1. Zr2FeCo (P4/mmm, tetragonal): r2SCAN total magnetic moment per atom 0.32 μB/atom
2. SrCa2CrF8 (Pmmm, orthorhombic): r2SCAN+U total magnetic moment per atom 0.00 μB/atom
3. CuRh3O6 (Cmmm, orthorhombic): r2SCAN+U total magnetic moment per atom 0.00 μB/atom
4. Ba2CrO4 (P21/m, monoclinic): r2SCAN+U total magnetic moment per atom 0.00 μB/atom
5. La6CoSn2 (Fm-3m, cubic): r2SCAN total magnetic moment per atom 0.00 μB/atom
6. Li4MnO4 (P-1, triclinic): r2SCAN+U total magnetic moment per atom 0.33 μB/atom
7. Na3TiF8 (Cmcm, orthorhombic): r2SCAN total magnetic moment per atom 0.00 μB/atom
8. LaNbSi (I4/mmm): r2SCAN total magnetic moment per atom 0.00 μB/atom
9. NaIn2CrCl6 (P21/c): r2SCAN+U+rVV10 total magnetic moment per atom 0.00 μB/atom
10. Ac2ZnCoO6 (R-3): r2SCAN+U total magnetic moment per atom 0.00 μB/atom
11. Tl3NpF8 (Pm-3m, cubic): r2SCAN total magnetic moment per atom 0.00 μB/atom
12. Mo2Co21B6 (Fm-3m, cubic): r2SCAN total magnetic moment per atom 0.86 μB/atom
13. Am2BN2I (P21/m, monoclinic): r2SCAN total magnetic moment per atom 0.00 μB/atom
14. CsFeMoF6 (Imma): r2SCAN+U total magnetic moment per atom 0.33 μB/atom
15. La3Zn3Ge (Imm2, orthorhombic): r2SCAN total magnetic moment per atom 0.00 μB/atom
16. MnFe2SnC (C2/m, monoclinic): r2SCAN total magnetic moment per atom 0.00 μB/atom
17. KPu4Cl12 (Im-3, cubic): r2SCAN+U total magnetic moment per atom 1.24 μB/atom
18. Pu7AsBr12 (R-3, rhombohedral): r2SCAN+U total magnetic moment per atom 2.05 μB/atom
19. NiV3(PO4)6 (P1, triclinic): r2SCAN+U total magnetic moment per atom 0.03 μB/atom
20. Gd6ZnSi2S14 (P3, trigonal): r2SCAN total magnetic moment per atom 0.00 μB/atom
21. Na3Cr3TiO8 (R-3m, rhombohedral): r2SCAN+U total magnetic moment per atom 0.00 μB/atom
22. MoN2F5 (Immm, orthorhombic): r2SCAN+U+rVV10 total magnetic moment per atom 0.00 μB/atom
23. Cs2Tl3OsO6 (C2/m, monoclinic): r2SCAN total magnetic moment per atom 0.08 μB/atom
24. Cs2CoU3O12 (R-3m, rhombohedral): r2SCAN+U total magnetic moment per atom 0.00 μB/atom
25. Na2AgIrF8 (P2/m, monoclinic): r2SCAN total magnetic moment per atom 0.00 μB/atom
26. GdTe3 (Cmcm): r2SCAN+rVV10 total magnetic moment per atom 0.00 μB/atom
27. V3NiAl (P21/m): r2SCAN total magnetic moment per atom 0.00 μB/atom
28. Ba2Cu3O6 (P2/m, monoclinic): r2SCAN total magnetic moment per atom 0.00 μB/atom
29. LiMnUS4 (Imma, orthorhombic): r2SCAN total magnetic moment per atom 0.86 μB/atom
30. AgScPuS4 (Imma, orthorhombic): r2SCAN total magnetic moment per atom 0.00 μB/atom
31. Rb3ZrSb2Te6 (C2/m, monoclinic): r2SCAN+rVV10 total magnetic moment per atom 0.08 μB/atom
32. PuAm4O10 (I4/mmm, tetragonal): r2SCAN total magnetic moment per atom 1.60 μB/atom